DFT results

Within rVV10, AlBN2 [Cm, no. 8] is found to have a calculated smallest direct gap of 1.285 eV. Na3Li2F5 [R-3m, no. 166] (+1.5% uniaxial strain along [0001]) was studied in PBEsol, where its calculated smallest direct gap equals 6.747 eV.